Computed values

hydroxyl-terminated monoclinic HfO2(-111) with 2.3 terminal and 2.3 bridged OH per nm², band of the Ru-O stretch of OH bonded to Hf and Ru (mixed with the bend of OH bonded to Hf and Ru; one mode per cell) at the reacting site after the step O-H* + Ru(EtCp)(dmpd) → O-Ru(EtCp)* + Hdmpd (dmpd = 2,4-dimethylpentadienyl), 1.3 nm² surface cell / PBEsol (remark: the product may have lower forms) / mean length of the stretching bonds 2.075 Å
(101) surface of α-cristobalite SiO2 with 4.9 Q³ silanols/nm², band of the Si-O stretch of OH bonded to Hf and Si (mixed with the Si-O stretch of OH bonded to Ga and Si; one mode per cell) at the reacting site after the step Ga-O-H* + HfCl4 → Ga-O-HfCl3* + HCl (earlier: GaMe3 binds at O-H and loses Me as CH4, then H2O replaces the grafted group's Me with OH, releasing CH4 (twice)), 1.6 nm² surface cell / r2SCAN+rVV10 (remark: the product may have lower forms) / mean length of the stretching bonds 1.670 Å / Cartesian force constant between the bond's two atoms (along the bond) 19.3 eV/Å² / share of the named motion in the band 62 %
amorphous InGaZnO4 with a surface OH density of 6.9 nm⁻², band of the Hf-O stretch of OH bonded to Ga and Hf (one mode per cell) at the reacting site after the step O-H* + HfCl4 → O-HfCl3* + HCl, 1.2 nm² surface cell / r2SCAN+rVV10 (remark: one small patch, and a learned potential made the glass; the product may have lower forms) / mean length of the stretching bonds 2.125 Å / Cartesian force constant between the bond's two atoms (along the bond) 8.6 eV/Å² / share of the named motion in the band 76 %
(0001)-oriented β-Si3N4 with 6.0 NH2 and 6.0 NH surface species per nm², band of the free N-H stretch of hydrogen-bonded NH2 bonded to Si (the higher in wavenumber of 2 such; one mode per cell) at the reacting site after the step N-HfCl(NH2)2* + NH3 → N-Hf(NH2)3* + HCl (earlier: HfCl4 binds at N-H and loses Cl as HCl, then NH3 replaces the grafted group's Cl with NH2, releasing HCl (twice)), 1.5 nm² surface cell / PBEsol (remark: the product may have lower forms) / mean length of the stretching bonds 1.023 Å
uncovered (0001) face of ruthenium, band of the antisymmetric C-H stretch of CH3 bonded to C (6 modes per cell) at the reacting site after the step SiH3(NiPr2) → SiH3* + NiPr2*, 1.0 nm² surface cell / r2SCAN+rVV10 (remark: the product may have lower forms) / mean length of the stretching bonds 1.092 Å / Cartesian force constant between the bond's two atoms (along the bond) 30.0 eV/Å²
Si(100)-(2×1), with one H on each dimer atom, band of the antisymmetric C-H stretch of CH3 bonded to C (2 modes per cell) at the reacting site after the step Si-H* + Ru(EtCp)(dmpd) → Si-Ru(EtCp)* + Hdmpd (dmpd = 2,4-dimethylpentadienyl), 1.2 nm² cell / r2SCAN+rVV10 (remark: the product may have lower forms) / mean length of the stretching bonds 1.093 Å / Cartesian force constant between the bond's two atoms (along the bond) 29.8 eV/Å²
hydroxylated α-Al2O3(0001), with 15.3 bridging OH per nm², band of the O-H stretch of hydrogen-bonded OH bonded to two Al and Ru (the higher in wavenumber of 2 such; one mode per cell) at the reacting site after the step O-H* + RuCp2 → O-Ru(C5H5)* + CpH, 1.4 nm² cell / PBEsol (remark: the product may have lower forms) / mean length of the stretching bonds 0.984 Å